[PBE] ordered Mg0.5Zn0.5Se(10-10) surface (P6_3mc, no. 186), slab thickness = 10.8 Å: VBM depth below vacuum = 5.78 eV
[HSE06@PBE] Pb2STe (C2/m), (010) surface, 11.0 Å film (remark: doubtful: the step to a band edge, which was taken from another method's bands, may not hold here): VBM depth below vacuum = 4.70 eV
[PBEsol] cubic GeTe (Fm-3m), (100) surface, 17.9 Å film: VBM depth below vacuum = 4.36 eV
[optB86b-vdW] BiSbSeTe2 (C2/m, no. 12), 2D form, 2 monolayers: VBM depth below vacuum = 5.04 eV
[r2SCAN] AlN, (001) film, about 8 Å thick, with In for the outermost Al: VBM depth below vacuum = 1.80 eV
[AM05] ordered In0.5Sc0.5N(11-20) surface (P3m1, no. 156), slab thickness = 5.3 Å: VBM depth below vacuum = 4.19 eV
[r2SCAN] Mg4CaZnCl12, 2D form: VBM depth below vacuum = 8.45 eV
[PBEsol+D3] La3SiI5 (P-1), (001) surface, 9.1 Å film: VBM depth below vacuum = 4.05 eV
[PBEsol] ordered GaP0.25As0.75(010) surface (Cm, no. 8), slab thickness = 10.1 Å: VBM depth below vacuum = 5.04 eV
[PBE+SOC] GaAl2PAs2(010) surface (Imm2, no. 44), slab thickness = 12.0 Å: VBM depth below vacuum = 5.25 eV
[HSE06@PBE] ferroelectric NaNO2(010) surface, slab thickness = 5.5 Å: VBM depth below vacuum = 7.66 eV
[r2SCAN] Bi2O2Te(101) surface (I4/mmm, no. 139), slab thickness = 7.7 Å: VBM depth below vacuum = 4.35 eV